Simulation summary

formula	symmetry	theory	result
ThNCl	P4/nmm	r2SCAN+D4 with independent particles and HSE06's gap	V-number 26.9
Y3CI4	#12	r2SCAN+rVV10, from the Fermi surface	⟨ħω_p⟩ 1.65 eV
NbZrS6	#6	r2SCAN+D4	CBM effective mass 0.82 m_0
SnGaKO4	#59	r2SCAN	magnetic moment per atom 0.00 μB/atom